When 2H-TaLiSe2 [P63/mmc] is calculated with SevenNet-0 (machine-learned potential) (remark: without LO-TO splitting), the highest zone-center phonon is 225 cm-1.
When C10H4Cl5NO2S [P-1] is calculated with r2SCAN+D3(BJ) (remark: without LO-TO splitting), the highest zone-center phonon is 3204 cm-1.
When intermetallic TiNi5 [Cmmm] is calculated with HSE06 hybrid DFT (remark: without LO-TO splitting), the highest zone-center phonon is 277 cm-1.
We ran EAM (force field) on intermetallic PdAu4Ag [F-43m] (remark: without LO-TO splitting) and found that its highest zone-center phonon is 205 cm-1.
When scandium manganese gallium carbide (Sc2Mn2Ga2C) [C2/m] is calculated with MACE-MPA-0 (machine-learned potential) (remark: without LO-TO splitting), the highest zone-center phonon is 599 cm-1.
When intermetallic CoNi2 [C2/m] is calculated with PET-OMat-S (machine-learned potential) (remark: without LO-TO splitting), the highest zone-center phonon is 276 cm-1.
We ran SevenNet-l3i5 (machine-learned potential) on Pb3F4Br2 [P-3m1] (remark: without LO-TO splitting) and found that its highest zone-center phonon is 273 cm-1.
When tantalum molybdenum silicide (Ta2MoSi2) [P4/mbm] is calculated with HSE06 hybrid DFT (remark: without LO-TO splitting), the highest zone-center phonon is 478 cm-1.
When calcium scandium bismuth oxide (Ca2ScBiO6) [Fm-3m] is calculated with MACE-MPA-0 (machine-learned potential) (remark: without LO-TO splitting), the highest zone-center phonon is 788 cm-1.
When TiHfMn4 [P-3m1] is calculated with GGA-PBEsol (remark: without LO-TO splitting), the highest zone-center phonon is 345 cm-1.
When Sn2AsP [Amm2] is calculated with PET-MAD-S 1.6 (machine-learned potential) (remark: without LO-TO splitting), the highest zone-center phonon is 277 cm-1.
When strontium rhodium gallium oxide (SrRhGaO6) [P312] is calculated with PET-OMat-S (machine-learned potential) (remark: without LO-TO splitting), the highest zone-center phonon is 594 cm-1.
We ran SevenNet-l3i5 (machine-learned potential) on MnCu14Al [P4/mmm] (remark: without LO-TO splitting) and found that its highest zone-center phonon is 297 cm-1.
We ran GGA-PBEsol on ZrNbSi [P-62m] (remark: without LO-TO splitting) and found that its highest zone-center phonon is 425 cm-1.
We ran r2SCAN+D3(BJ) on C2H6Hg2O6S2 [C2/c] (under an applied pressure of 4.5 GPa) (remark: without LO-TO splitting) and found that its highest zone-center phonon is 3204 cm-1.
We ran PET-OMat-S (machine-learned potential) on intermetallic Cu4ZnPb [P-1] (remark: without LO-TO splitting) and found that its highest zone-center phonon is 195 cm-1.